Calculated properties

near-interface dangling-bond defect on a Si atom bonded to three O atoms, in SiO₂ on (001) silicon (model 2), 2.6 Å into the amorphous SiO2 from interface 1, total charge 0, reaction: Si• + H2 → Si-H + H | DFT (r2SCAN) (remark: one path at one site in one model; the same calculation in HSE06 missed its lab check) | energy at the top of the minimum-energy path relative to the unreacted neutral dangling bond and isolated H₂ 0.65 eV | reaction energy for infinitely separated reactants and products 0.41 eV